When a neutral Te vacancy in Bi8Te9 (R-3m) (site 6c at 0 0 0.06, Te-rich) is calculated with r2SCAN+rVV10, the unrelaxed formation energy is 1.91 eV and the change of net moment is 0.0 μB.